First-principles data

r2SCAN+rVV10 gives Y₃PTe₃ in P2₁/m, #11 a shear modulus μ of 29 GPa and a Young's modulus E of 72 GPa.